Sn3Mo4Hf4CaB12 (space group P-3m1) by PBEsol => elastic shear modulus 89 GPa, E 216 GPa